{"compound": "(110) AlFe2 surface", "space_group": "#141", "system": "3.8 Å film", "method": "r2SCAN+rVV10", "remark": "doubtful", "spin polarisation near the Fermi level [%]": -23.98}
{"compound": "PbY2Te4", "space_group": "#12", "method": "DFT-PBEsol", "shortest distance between two atoms [Å]": 3.005}
{"compound": "Bi3Sn3Cu4Au2", "space_group": "#156", "system": "neutral interstitial B, 36-atom cell, from the pure elements", "method": "rev-vdW-DF2", "remark": "doubtful: it includes the strain energy of another functional's geometry", "formation energy [eV]": 2.57}
{"compound": "(001) SnO2 surface", "space_group": "#62", "system": "5.6 Å film", "method": "DFT-HSE06", "ionization energy [eV]": 8.94, "observed": "SnO2 (P42/mnm): ionisation energy 8.6 eV"}